First-principles data

Within DFT-r2SCAN, monoclinic InVO4 (C2/m) is found to have a density of 4.60 g/cm³, an energy above competing phases of 24 meV/atom and a cohesive energy of 5.31 eV/atom. In experiments on InVO4 (phase not stated), the density is 4.61 g/cm³ (crystalline phase).